| compound | space group | system | theory | remark | result |
|---|---|---|---|---|---|
| trigonal ordered Mg0.25Zn0.75S0.625Se0.375 | P3m1, #156 | Al substitutional on Zn (Al_Zn) (site 3 of 6), 1 in 18 | HSE06 | - | calculated electronic gap between occupied and empty levels 0.000 eV |
| cubic NbW2Mo (110) | Fm-3m, #225 | 6.7 Å film | HSE06 | - | E_vac − EF 4.78 eV |
| trigonal Pd7Ag2 | P-31m, #162 | - | PBEsol | - | single-crystal elastic constant C33 290.0 GPa; single-crystal elastic constant C44 47.06 GPa; Poisson's ratio (Voigt–Reuss–Hill average) 0.362; longitudinal wave velocity of the polycrystalline aggregate 4.658 km s⁻¹; polycrystalline shear wave velocity 2.168 km s⁻¹; θD from elastic constants 295.0 K |
| tetragonal Tl2ZnF4 (100) | I4/mmm, #139 | 6.2 Å film | HISS | - | ionization potential 7.07 eV |
| Y6GeP2Se3 | P-1 | neutral Se vacancy (site 2 of 2), 36-atom cell | PBEsol | doubtful: it relaxed to a cell whose proportions differ from the given one's by over 8% | electronic density of states near the Fermi level (within about 0.4 eV) 0.314 states/eV per atom |
| orthorhombic ordered Sn0.5Ge0.5O2 (001) | Pmmm, #47 | 9.8 Å film | HISS | - | ionization potential 8.55 eV |
| Y3Au7Ga4 | P-1 | neutral Y vacancy (site 1 of 2), 28-atom cell | HSE06 | - | electronic density of states near the Fermi level (within about 0.4 eV) 0.380 states/eV per atom |
| cubic NiBiSe (001) | P213, #198 | 6.1 Å film | r2SCAN | - | calculated energy band gap 0.23 eV |
| rhombohedral Ir3Sn4 | R-3m, #166 | - | r2SCAN | - | electronic density of states near the Fermi level (within about 0.2 eV) 0.385 states/eV per atom |
| B2 CoSi | - | - | PBEsol+DMFT | - | largest lasting magnetic moment of any d shell in the paramagnetic regime 0.264 μB; maximum equal-time d-shell moment 1.314 μB |
| triclinic ordered KInAs0.75P0.25 | P1, #1 | - | PBEsol | doubtful: it relaxed to a cell whose proportions differ from the given one's by over 8% | electron effective mass 0.17 m_0 |
| monoclinic Sr2CrNbO6 | C2/m, #12 | - | r2SCAN | not the ground state | a-axis length 9.647 Å; unit-cell parameter b 5.568 Å; lattice parameter c 5.589 Å |
| monoclinic LaCuZr2N4 | P21/m, #11 | - | HSE06 | - | calculated widest gap in the density of states around EF 0.910 eV; calculated electronic gap between occupied and empty levels 0.910 eV |
| tetragonal AgAl2Te4 | P-42m, #111 | neutral Ag vacancy (V_Ag), 28-atom cell | HSE03 | - | electronic density of states near the Fermi level (within about 0.4 eV) 0.193 states/eV per atom |
| monoclinic ZrSn4S2Se8 | Cm, #8 | free-standing 2D crystal, 1 layer | r²SCAN-L | - | calculated Eg^dir 0.948 eV |
| tetragonal ScRhCu2 (100) | I4/mmm, #139 | 7.3 Å film | r2SCAN | - | electronic density of states near the Fermi level (within about 0.2 eV) 0.343 states/eV per atom |
| trigonal Zr6PtSb2 | P31m, #157 | - | r2SCAN | - | a-axis length 7.848 Å; lattice parameter c 3.713 Å |
| Co2NiAgAl4 | Cmmm | neutral Al-on-Ni antisite, 32-atom cell | r2SCAN | doubtful: the result may have an error that comes from the set-up or the analysis | average outward relaxation of the first-neighbor shell around the defect 0.026 Å |
| Ti6O | C2/m | Cl substituting for O, 1 in 4 | WC | - | electronic density of states near the Fermi level (within about 0.4 eV) 0.953 states/eV per atom |
| Ba2AuSb | - | thin (110)-oriented layer, about 12 Å thick (on the ordered crystal's own axes), with As for the outermost Sb | HSE06 | - | calculated energy band gap 0.82 eV |
| triclinic RbBi2Br7 | P-1, #2 | - | r2SCAN | doubtful: it includes the strain energy of another functional's geometry | ΔHf -1.21 eV per atom |
| rhombohedral Cs4BeAsP | R3m, #160 | - | PBEsol | - | ΔHf -0.38 eV per atom |
| monoclinic Ag3Al5 | P2/m, #10 | neutral Ag vacancy (V_Ag) (next to 6 Ag and 6 Al), 32-atom cell | r2SCAN | - | electronic density of states near the Fermi level (within about 0.4 eV) 0.295 states/eV per atom |
| Zr2ZnSi | Amm2 | (010) surface, 7.6 Å film | r2SCAN | - | electronic density of states near the Fermi level (within about 0.2 eV) 0.721 states/eV per atom |
| monoclinic Ti2Mo3Si4 (010) | P21/c, #14 | 13.2 Å film | r²SCAN+SOC | - | E_vac − EF 4.02 eV |
| monoclinic MgLa2Y | C2/m, #12 | - | optPBE-vdW | - | electronic density of states near the Fermi level (within about 0.4 eV) 1.316 states/eV per atom |
| monoclinic WMoVSe6 | Cm, #8 | free-standing 2D crystal, 2 layers | LDA | - | electronic density of states near the Fermi level (within about 0.2 eV) 0.435 states/eV per atom; spin polarization P close to the Fermi level -9.04 %; maximum site-projected spin moment 0.406 μB |
| monoclinic ordered Hg0.2Zn0.8S0.2Te0.3Se0.5 | C2, #5 | - | PBEsol | - | mean atomic volume 24.5 Å³/atom |
| monoclinic Sr2YAgSe4 | P2/m, #10 | neutral Y on the Ag site (Y_Ag), 32-atom cell | HSE06 | - | calculated widest gap in the density of states around EF 1.607 eV; calculated electronic gap between occupied and empty levels 0.000 eV |
| rhombohedral HfRe3S4Te4 | R3m, #160 | neutral Te on the Re site (Te_Re), 24-atom cell, from the pure elements | PBEsol | - | E_f 3.22 eV |
| Zr5Ti3N8 | P2/m | - | r²SCAN+SOC | - | electronic density of states near the Fermi level (within about 0.4 eV) 0.372 states/eV per atom |
| orthorhombic WSSe | Pnma, #62 | free-standing 2D crystal, 1 layer | HSE06+D3(BJ) | - | ionization potential 5.74 eV |